First-principles data

[HSE06] molybdenite (molybdenum(IV) sulfide) in P63/mmc, No. 194, beryllium on the molybdenum site (remark: further charges may be stable): acceptor ionization energy (0/−) = 0.40 eV, transition level ε(0/−) measured down from the CBM = 1.06 eV
[r2SCAN with HSE06 band edges] HgZnS2 in Cm, No. 8, nitrogen on the sulfur site, 2a site (0.93, 0, 0.32), most favorable growth conditions for the defect: defect formation energy ΔHD,q (q = +3, EF = EV) = 3.29 eV, defect formation energy ΔHD,q (q = +2, EF = EV) = 3.47 eV, defect formation energy ΔHD,q (q = -1, EF = EV) = 4.36 eV
[r²SCAN] Sc2RuZn3 in R-3m, No. 166, (10-11) facet, top layer RuZn2, then Sc: E_vac − EF = 4.54 eV
[r2SCAN with HSE06 band edges] GaAl2P3 in Cc, P vacancy, site 4a at 0.37 0.42 0.13, in the growth that favours it most (remark: further charges may be stable): defect formation energy ΔHD,q (q = +3, EF = EV) = 1.11 eV, defect formation energy ΔHD,q (q = +2, EF = EV) = 1.53 eV, defect formation energy ΔHD,q (q = +1, EF = EV) = 1.86 eV, defect formation energy ΔHD,q (q = 0, EF = EV) = 3.29 eV, defect formation energy ΔHD,q (q = -1, EF = EV) = 4.82 eV, defect formation energy ΔHD,q (q = -2, EF = EV) = 7.14 eV
[r2SCAN with HSE06 band edges] Rb2SbB3O8 in P21/c, No. 14, beryllium on the boron site, 4e site, x = 0.1, y = 0.17, z = 0.71, in the growth limit that most favours the defect: defect formation energy ΔHD,q (q = +1, EF = EV) = 1.51 eV, defect formation energy ΔHD,q (q = 0, EF = EV) = 1.84 eV, defect formation energy ΔHD,q (q = -1, EF = EV) = 3.49 eV
[r²SCAN] Ba2Mg3AgGe4 in P-4m2, No. 115, neutral magnesium vacancy, 2g position, fractional coordinates 0, 0.5, 0.63, Mg-rich chemical potential: formation energy without structural relaxation = 1.62 eV, total magnetic moment change ΔM = 0.0 Bohr magnetons
[HSE06] chalcopyrite magnesium germanium phosphide, germanium antisite on the magnesium site: transition level ε(2+/+) measured from the VBM = 1.11 eV, transition level ε(2+/+) measured down from the CBM = 1.00 eV, transition level ε(+/0) measured from the VBM = 1.33 eV, donor ionization energy (+/0) = 0.78 eV
[r2SCAN with HSE06 band edges] Lu5GaS9 in P-1, No. 2, magnesium on the lutetium site, 2i site at (0.25, 0.49, 0.01) (remark: further charges may be stable): number of unpaired electrons (q = 0) = 1, number of unpaired electrons (q = -1) = 0.00
[r²SCAN] ScMnSi2 in Pbam, No. 55, dilute boron on the silicon site: solution energy at the solubility limit = 1.54 eV, solute relaxation volume = -9.9 Å³ per solute atom
[HSE06] La4Cu6MnS10 in P-1, No. 2, (1-13) facet, top layer 2 S, then La, from the bulk band edges: electron affinity χ = 2.51 eV
[r2SCAN+U] Fe10O11 in P-1, No. 2, (101) facet, top layer O, then Fe: μ_loc (topmost Fe atoms) = 3.24 Bohr magnetons
[r2SCAN with HSE06 band edges] KSi2P3 in C2/c, interstitial H, in the growth that favours it most: defect formation energy ΔHD,q (q = +1, EF = EV) = -0.25 eV, defect formation energy ΔHD,q (q = 0, EF = EV) = 1.39 eV, defect formation energy ΔHD,q (q = -1, EF = EV) = 3.14 eV